Zr₂Ba₃S₇ (P2₁/m) was studied in r2SCAN+rVV10, where its dielectric factor 1/ε_∞ − 1/ε_0 in the Fröhlich cooling rate equals 0.1117.